DFT results

Formula; Space group; Case; Method; QTAIM atomic charge of O in the ground state [e]; Shift in the QTAIM atomic charge of O from its value in the defect-free crystal [e]
monoclinic HfO2; P21/c; Si on Hf's site next to Zr on Hf's site, charge 0, atom: O with 1 Si at 1.70 Å, 1 Zr at 2.37 Å and 2 Hf at 2.43 to 2.77 Å, 1.7 Å from the defect; DFT-r2SCAN; -1.51; -0.16